Computed values

Task: estimate the HSE06 result for the Al_Ti–Y_Ti complex in anatase TiO2 (lowest-energy configuration for each charge state) (remark: it may have changed its form; not checked against measurements).
Answer: ΔE_form (+2% biaxial strain, (001) plane, q = 0) -233 meV

Task: estimate the HSE06 result for the N_O–H_i complex in sinoite (Si2N2O) (lowest-energy configuration for each charge state) (remark: the supercell may bias an open shell's anisotropy; a charge isn't stable at this strain; not checked against measurements).
Answer: change in defect formation energy at +2% biaxial strain in the (001) plane for charge state +1, with the Fermi level at the VBM -30 meV and ΔE^f (q = +1, EF = Ev, σ ∥ [100], ε = +1%) 12 meV